1. interstitial H near the a-HfO2/a-In2O3 interface, 3.0 Å into the amorphous HfO2 from interface 2, bonded to 1 O at charge +1, bonded to 3 Hf at charge -1: TASK (remark: one site in one model; one charge is only metastable; not converged with the cell's size; the same calculation in HSE06 missed its lab check) (+1/-1) charge transition level above the a-In2O3 VBM 3.02 eV